DFT results

Ba2ZnSe3 in Pnma by AMSET without the carriers' screening of phonons (r2SCAN's bands fitted to HSE06's, with spin-orbit coupling) => AMSET-calculated electron mobility μ_e at 900 K 8 cm²/Vs, AMSET-calculated power factor (PF) at 900 K, maximised over electron concentration 4.6 μW/(cm K²), thermoelectric power from AMSET for 10¹⁹ electrons/cm³ at 900 K -384 uV/K, peak dimensionless figure of merit for electron carriers at 900 K with an assumed phonon thermal conductivity κ_ph 0.34, electron mobility μ_e at 900 K along the second-highest-mobility axis (AMSET) 6 cm²/Vs, Fröhlich scattering rate for electrons in the pristine material at 900 K 446.8 per ps
AgBi2Se3Cl in P21/m by AMSET without the carriers' screening of phonons (r2SCAN's bands fitted to HSE06's, with spin-orbit coupling) => AMSET-calculated electron mobility μ_e at 900 K 7 cm²/Vs, AMSET-calculated power factor (PF) at 900 K, maximised over electron concentration 7.7 μW/(cm K²), thermoelectric power from AMSET for 10¹⁹ electrons/cm³ at 900 K -400 uV/K, peak dimensionless figure of merit for electron carriers at 900 K with an assumed phonon thermal conductivity κ_ph 0.46, electron mobility μ_e at 900 K along the second-highest-mobility axis (AMSET) 5 cm²/Vs, Fröhlich scattering rate for electrons in the pristine material at 900 K 366.7 per ps